Computed values

HISS predicts that a Si dangling bond (backed by two Si and one Ge, a model of the Pb1 centre) near the interface of SiO₂ on fully strained Si₀.₅Ge₀.₅(001) (a∥ = a_Si) (1.0 Å into the Si0.5Ge0.5 from interface 1, Fermi level at the VBM of Si0.5Ge0.5, against H2 molecules) (remark: one site in one model; not checked against measurements) has a formation energy from the H-passivated site (charge +1) of 1.42 eV, a formation energy from the H-passivated site (charge 0) of 1.13 eV and a formation energy from the H-passivated site (charge -1) of 1.95 eV.
r2SCAN+rVV10 predicts that one Ar atom in amorphous AlN network (site of lowest insertion energy in one supercell, nearest atom of the unperturbed glass 0.78 Å from its center, tightest contact Ar–Al 2.52 Å, thermal motion neglected) (remark: a learned potential made the glass; bonds of the glass change) has a harmonic wavenumber of the guest with the glass held still (highest mode) of 270 cm-1, a harmonic wavenumber of the guest with the glass held still (2nd highest mode) of 180 cm-1 and a harmonic wavenumber of the guest with the glass held still (3rd highest mode) of 140 cm-1.
HSE06 predicts that C_Se in free-standing monolayer 1T-ZrSe₂ (remark: depends on the cell's size; a lower bound, as the guest's own compounds aren't counted; not checked against measurements) has a formation energy when neutral (Zr-rich, with C from graphite) of 2.23 eV and a formation energy when neutral (Se-rich, with C from graphite) of 4.58 eV.
ωB97X-D3(BJ) predicts that an intermediate in the gas-phase ligand-exchange reaction RhCl(PF₃)₂ + AlH(CH₃)₂ → RhH(PF₃)₂ + Al(CH₃)₂Cl (spin multiplicity 1, containing both the breaking and the forming bonds) has an entropy at 298 K and 1 bar relative to the separated reactants of -176.0 J/(mol K), a Rh-Al distance (additional bond between the two reactants) of 2.74 Å, a Rh-Al Mayer bond order (additional bond between the two reactants) of 0.23 and a total Hirshfeld charge on the first reactant's atoms of 0.04 e.
rev-vdW-DF2//r2SCAN+rVV10 gives the reaction BCl3 → BCl2* + Cl* (dissociative adsorption) on clean (111) surface of Ir (1.02 nm² supercell) (remark: not checked against measurements) an adsorption energy before reaction (negative if bound) of -1.07 eV, a reaction energy (from the separated reactants to the product) of -1.31 eV and a reaction energy (from the separated reactants to the product, at the best site found) of -1.51 eV.
r2SCAN+rVV10 predicts that rutile-type TiO₂ with 1 substitutional Ca on the Ti sublattice and 2 interstitial H per 8-formula-unit cell (most stable configuration found, cell and ions fully relaxed, Cm symmetry, ideal rutile axes (a ≤ b)) (remark: not checked against measurements) has a lattice constant a of 4.582 Å, a lattice constant b of 4.842 Å, a lattice constant c of 3.024 Å, a volume per formula unit of 33.47 Å³ and a largest deviation of a cell angle from 90° of 3.8 degrees.
r2SCAN+rVV10 gives zb-ZnO:Be with Be on 41.7% of cation sites (fully relaxed, single Zn₂₈Be₂₀O₄₈ SQS) a mean Bader charge of Zn of 1.27 e, a mean Bader charge of Be of 1.76 e and a mean Bader charge of O of -1.48 e.
HSE06-D3(BJ)//r2SCAN+rVV10 predicts that the etch step (*Si)2(*SiCl)Si• + CHF3(g) → (*Si)2(*SiCl)SiF + CHF2(g) (the dangling bond taking F from CHF3) on Cl-terminated Si(100)-(2×1) (one Cl per dimer atom) (cell area 1.18 nm²) (remark: not checked against measurements) has an adsorption energy before reaction (negative if bound) of -0.16 eV, a reaction energy (from the separated reactants to the separated products) of -0.15 eV, a reaction energy (from the separated reactants to the adsorbed products, before desorption) of -0.27 eV and a desorption energy of the gaseous product of 0.12 eV.
RPBE//rev-vdW-DF2 gives MoOF₄(a) + BH₂(a) → MoOF₃(a) + BH₂F(a) on a Mo(110) surface (remark: this method puts whole depositions too far uphill) a reaction energy (each species adsorbed separately) of -0.60 eV.
r2SCAN gives an O atom (bonded to 4 In; 3.69 Å from the defect) at an O vacancy (charge 0; the missing O was bonded to 2 In and 2 Ga; nearest metals In at 2.1 Å, In at 2.1 Å, Ga at 2.1 Å, Ga at 2.4 Å and In at 3.5 Å) in amorphous 3:2:1 indium-gallium-zinc oxide (remark: not checked against measurements; a learned potential made the glass; with the core hole its sign may differ) an initial-state O 1s binding-energy shift (relative to its element's mean in the defect-free film) of -0.37 eV and an initial-state O 1s binding-energy shift (relative to the same atom without the defect) of -0.05 eV.
r2SCAN predicts that an O atom (bonded to 1 In and 2 Ga; 2.53 Å from the defect) at interstitial H (charge -1; as H on metal; nearest metals In at 1.9 Å, In at 2.1 Å, Ga at 3.1 Å, Ga at 3.1 Å and Zn at 3.4 Å) in amorphous InGaZnO₄ with a low mass density of 5.24 g cm⁻³ (remark: not checked against measurements; a learned potential made the glass; usually not the lowest form at this charge; without the cell's charged background, about 0.2 eV higher per unit of positive charge; with the core hole its sign may differ) has an initial-state O 1s binding-energy shift (relative to its element's mean in the defect-free film) of -0.02 eV and an initial-state O 1s binding-energy shift (relative to the same atom without the defect) of -0.18 eV.
r2SCAN+rVV10 predicts that Be-Sn co-doped wurtzite AlN with 8.33% Be and 8.33% Sn on the cation sites (fully relaxed, single Al₄₀Be₄Sn₄N₄₈ SQS) has an effective coordination number of N of 4.0 and a mean bond length of N of 1.896 Å.
transition-state theory on r2SCAN+rVV10 predicts that methoxo(methyl)bis(methylcyclopentadienyl)hafnium adsorbed on a full inhibitor layer of aniline (bound by aniline + OH* → C6H6N* + H2O; 4.2 per nm²) on amorphous HfO₂ film surface with an areal OH density of 6.7/nm² (surface cell area 1.19 nm²) (remark: not checked against measurements; one patch of a glass that a learned potential made; with estimated vibrations) has a Arrhenius activation energy of molecular desorption (250 °C) of 0.69 eV, a log10 of the prefactor of molecular desorption in s⁻¹ (250 °C) of 18.8, a log10 of the rate constant of molecular desorption in s⁻¹ (150 °C) of 10.5 and a log10 of the rate constant of molecular desorption in s⁻¹ (250 °C) of 12.1.
RPBE//rev-vdW-DF2 predicts that the reaction CH3CH* + O* → CH3C* + OH* on Ru(0001) has an activation barrier from the separately adsorbed reactants of 1.50 eV.
rev-vdW-DF2 predicts that an ordered monolayer of the sulfonic acid C10H5F17O3S (R-SO3H → RSO3* + ½ H2, R = 1H,1H,2H,2H-perfluorodecyl) on adsorbate-free Cu(111) surface (surface density 3.04 molecules per nm², 1 in each cell) (remark: this kind of calculation missed its lab check; such changes were mostly too negative) has a change in work function on coating of -0.01 eV.
PBEsol on HSE06 geometries predicts that the C–As complex (CO–AsSi) in low quartz (silica) (charge 0, spin 1/2, about C1 symmetry, nucleus: As with 2 O at 1.79 to 1.80 Å and 1 C at 1.89 Å, part of the defect, 1.89 Å from the atom with the most spin) (remark: the isotropic part lacks core polarization; in a test radical the isotropic part was over 25% off the all-electron value) has an isotropic ⁷⁵As hyperfine coupling a of -14.0 MHz and an axial ⁷⁵As hyperfine coupling b (A∥ = a + 2b) of -15.0 MHz.
PBE0-D3(BJ)//ωB97X-D3(BJ) gives the gas-phase dissociative electron attachment e⁻ + ZrH3Cl → ZrH2Cl + H⁻ (remark: not checked against measurements; a structure keeps a stray imaginary mode) a thermochemical threshold energy at 0 K of 2.34 eV.
r2SCAN+rVV10 gives a surface Zr atom (bonded to 6 O, and to 2 O of the adsorbate; 1.1 Å below the adsorbate-free surface's top heavy atom) beside reacted acetylacetone (enol) (split into C5H7O2 (on Zr) and H (on O)) on hydroxylated monoclinic ZrO2(-111), with 4.5 bridging OH per nm² (coverage 0.75 per nm²) (remark: other products may be lower) a shortest bond length Zr-O of 2.13 Å, a longest bond length Zr-O of 2.23 Å, a shortest bond length Zr-O (to the adsorbate) of 2.20 Å and a longest bond length Zr-O (to the adsorbate) of 2.71 Å.
PBE0-D3(BJ)//ωB97X-D3(BJ) predicts that gaseous WOBr (name: bromooxotungsten) (remark: the doublet is spin-contaminated, so the true gap may differ much) has an electronic energy of the doublet relative to the quartet of 0.57 eV.
harmonic transition-state theory on r2SCAN+rVV10//rev-vdW-DF2 gives the reaction AlH2(acac)* → AlH(acac)* + H* on Al/Ir-terminated IrAl(110) (acac: acetylacetonate) (remark: the same calculation in rev-vdW-DF2 missed its lab check on barriers; a bond is so stretched that an adsorbate may be little more than its pieces) a log10 of the forward rate constant in s⁻¹ (200 °C) of 11.5, a log10 of the forward rate constant in s⁻¹ (300 °C) of 11.8, a log10 of the forward rate constant in s⁻¹ (400 °C) of 12.0 and a log10 of the backward rate constant in s⁻¹ (300 °C, per site at unit coverages) of 10.1.
r2SCAN predicts that (Zn, O)-codoped AlN in the layered hexagonal structure (buckling fixed at zero, 2.08% cation and 2.08% anion substitution, respectively) (fully relaxed, single Al₄₇ZnN₄₇O SQS) (remark: not checked against measurements) has a lattice constant a of 3.295 Å and a lattice constant c of 4.149 Å.
B2GP-PLYP-D3(BJ)//ωB97X-D3(BJ) gives gaseous SeCl(SMe) (name: chloro(methanethiolato)selenium) (remark: not checked against measurements) a vertical ionization energy of 8.97 eV, an adiabatic ionization energy of 8.53 eV, a vertical electron affinity of 0.37 eV and an adiabatic electron affinity of 1.67 eV.
r2SCAN+rVV10 predicts that the reaction C4H12NOSi* + H2 → C4H13NOSi + H* at a full inhibitor layer of bis(dimethylamino)dimethylsilane (bound by SiMe2(NMe2)2 + H* → SiC4H12N* + C2H7N; 2.0 per nm²) on amorphous TiO₂ film surface with an areal OH density of 4.1/nm² (surface cell area 1.46 nm²) (remark: one patch of a glass that a learned potential made) has a length of the new H-Ti bond in the product of 1.71 Å.
r2SCAN predicts that missing O atom with 2 F atoms added, near the boundary of amorphous HfO₂ on amorphous SiO₂ (z = 0.3 Å into amorphous HfO₂, with z = 0 at interface 1) (remark: one site in one model; not checked against measurements) has a binding energy (positive if bound) relative to 2 free F atoms (charge 0 before and after) of 11.30 eV and a binding energy (positive if bound) relative to 2 free F atoms (Fermi level at the CBM of amorphous HfO2) of 11.30 eV.
PBEsol on HSE06 geometries gives the mean line of the regular Si atoms inside the amorphous SiO2 in a stack of structural model 2 of SiO₂ on (111)-oriented Si (remark: one small model of the interface; the frozen core made Si's shifts 12% too large in test molecules) a standard deviation over atoms of the initial-state Si 2p shift of 0.16 eV.
r2SCAN-D4//ωB97X-D3(BJ) gives cleavage of the PH₂–vinyl bond upon electron attachment to the isolated molecule to give the PH₂⁻ anion and C₂H₃ (remark: not checked against measurements) a thermochemical threshold energy at 0 K of 2.03 eV.
r2SCAN+rVV10 gives the reaction N-H* + HfCp(NMe2)3 → N-Hf(C5H5)(NMe2)2* + HNMe2 (HfCp(NMe2)3 = (cyclopentadienyl)tris(dimethylamido)hafnium) at a full inhibitor layer of hexafluoroacetylacetone (enol) (bound by Hhfac + NH2* → C5HO2F6* + NH3; 1.7 per nm²) on amorphous Si₃N₄ surface with 4.3 NH₂ nm⁻² and 4.3 NH nm⁻² (surface cell area 1.16 nm²) (remark: not checked against measurements; its edge-sharing tetrahedra may be unusually reactive; one patch of a glass that a learned potential made; the separated products may be too high; the slab has a lower form) a reaction energy (from the separated reactants to the separated products) of 0.78 eV.
PBE0-D3(BJ)//ωB97X-D3(BJ) gives gaseous B(OH2) (name: aquaboron) (remark: not checked against measurements) an anion vertical detachment energy (the anion is in loosely held pieces) of 2.56 eV.
PBE0-D3(BJ)//ωB97X-D3(BJ) gives the reaction NbF₅(PH₃)(g) + e⁻ → NbF₄(PH₃)⁻(g) + F(g) (remark: not checked against measurements; a ground state's spin is unsure) a thermochemical threshold energy at 0 K of 3.87 eV.
LDA gives silicon-doped tetragonal HfO₂ (P42/nmc) at 12.5% cation substitution, dopants stacked in consecutive adjacent cation planes normal to the polar structure's b axis (relaxed lattice, Hf₂₈Si₄O₆₄ simulation cell) (remark: not checked against measurements) a mean optical permittivity of 5.03.
r2SCAN gives a Zn atom (bonded to 4 O; to 5 O without the defect; 3.42 Å from the defect) at an O vacancy (charge 0; the missing O was bonded to 2 In and 2 Zn; nearest metals In at 1.4 Å, Zn at 2.1 Å, In at 2.7 Å, Zn at 3.2 Å and Zn at 3.3 Å) in amorphous oxide of In and Zn in the atomic ratio 1:3 (remark: not checked against measurements; a learned potential made the glass; includes a lasting rearrangement of the glass; with the core hole its sign may differ) an initial-state Zn 1s binding-energy shift (relative to its element's mean in the defect-free film) of 0.19 eV and an initial-state Zn 1s binding-energy shift (relative to the same atom without the defect) of 0.56 eV.
HSE06 gives Sr₂Pd (space group Pnma, #62) (structure optimized with r2SCAN, axes chosen so that c > a > b) a product ρλ of resistivity and mean free path (constant mean free path, along a) of 39.7 ×10⁻¹⁶ Ω m², a product ρλ of resistivity and mean free path (constant mean free path, along b) of 40.3 ×10⁻¹⁶ Ω m², a product ρλ of resistivity and mean free path (constant mean free path, along c) of 33.6 ×10⁻¹⁶ Ω m² and a product ρλ of resistivity and mean free path (constant mean free path, from the conductivity's mean over directions) of 37.6 ×10⁻¹⁶ Ω m².